1. Ge₅Si₂C₉ (space group P1, #1): GGA-PBEsol density of states within about 0.4 eV of the Fermi level 0.163 states/eV per atom